At the the study of adsorption in the RPA (on RPBE's orbitals and structures) level, the (101) surface of Nb4RuPt3 (space group I4/mmm) (sites: 2) shows an energy of CO on one atom less that at its best other site, in the RPA of 0.08 eV.